DFT results

RPBE at r2SCAN's lattice gives interstitial C in diamond cubic Si (space group Fd-3m) (charge +1, C2v symmetry, local vibrational mode: the 2nd highest of 2) a harmonic frequency calculated in the 64-atom host supercell of 865 cm-1.
rev-vdW-DF2 predicts that the band of the antisymmetric Si-O stretch of O bonded to two Si (mixed with the antisymmetric N-C stretch of CH3 bonded to N; rock of CH3 bonded to N; one mode per cell) at the reacting site after the step O-H* + SiMe2(NMe2)2 → O-SiMe(NMe2)2* + CH4 on OH-terminated amorphous SiO2 (4.1 OH nm⁻²) (1.5 nm² cell) (remark: such values missed their lab check in r2SCAN+rVV10; one small patch, and a learned potential made the glass; the product may have lower forms) has an ω_harm of 1105 cm-1.